Simulation summary

| formula | functional | remark | result |
|---|---|---|---|
| Ru(0001)/Te4O9(0001) interface | r2SCAN+rVV10 | this method failed a lab check: work of separation | work of separation 1.62 J/m² |
| Mg(0001)/LaRu2(110) interface, fit 3 | r2SCAN+rVV10 | - | work of separation 2.44 J/m²; shortest distance across 2.59 Å; contact potential 0.161 eV |
| La2O2Se(0001)/CaO(100) interface | r2SCAN+rVV10 | - | work of separation 0.900 J/m²; shortest distance across 2.36 Å; interface dipole 0.652 eV |
| NiAl(110) on Ti-ended Ti2AlC(0001) (211 MAX structure) | r2SCAN+rVV10 | - | work of separation 4.19 J/m²; work of adhesion (at most twice the metal's surface energy) 4.00 J/m²; contact angle 0 degrees; spacing 2.28 Å |
| F-43m GaAs(111)B on I4/mcm TlSe(100) | r2SCAN+rVV10 | - | work of separation 1.21 J/m²; shortest distance across 2.37 Å; interface dipole -0.0263 eV |
| Nb(110)/Ta2O5(110) interface, fit 3 | r2SCAN+rVV10 | this method failed a lab check: work of separation | work of separation 1.93 J/m² |
| AlB2(10-12)/AgGaS2(101) interface | r2SCAN+rVV10 | this method failed a lab check: work of separation | work of separation 1.50 J/m² |
| R-3m TlSbTe2(0001) on Pnnm RuP2(010) | r2SCAN+rVV10 | - | work of separation 0.667 J/m²; shortest distance across 2.77 Å; interface dipole -1.26 eV |
| SrSnO3(010)/RuS2(100) interface | r2SCAN+rVV10 | - | work of separation 1.41 J/m²; shortest distance across 2.49 Å; interface dipole 0.138 eV |
| CuAl(001)/NiB(111) interface | r2SCAN+rVV10 | - | work of separation 2.83 J/m²; shortest distance across 2.11 Å; contact potential -1.38 eV |
| NaF(100)/MgO(100) interface | r2SCAN+rVV10 | - | work of separation 0.317 J/m²; shortest distance across 2.36 Å; interface dipole -0.766 eV |
| SiSe2(010)/KMnF3(100) interface | r2SCAN+rVV10 | - | work of separation 0.324 J/m²; shortest distance across 2.83 Å; interface dipole -0.648 eV |